First-principles data

compound  symmetry  system  method  remark  γ_surf [J/m2]
Ag2HgGeO4  Fmm2  (010) surface  DFT-r2SCAN  -  0.47
(10-10) Ti6N surface  P-31m  -  DFT-r2SCAN  -  1.98
(001) orthorhombic calcium zirconium trioxide surface  Pnma  -  r2SCAN+U  -  1.30
(11-21) RuZrSi surface  P-62m  -  DFT-PBEsol  -  2.23
(331) half-Heusler NiYSb surface  -  without spin polarization  r2SCAN+rVV10  may be polar  1.73
tetrafluorobenzoquinone (C6O2F4)  P2_1/c  (11-2) surface  r2SCAN+rVV10  -  0.19
(11-24) Rh2YSi surface  P6_3/mmc  -  r2SCAN+rVV10  -  2.05
(010) MgAg2SiSe3S surface  Cm  -  DFT-r2SCAN  -  0.45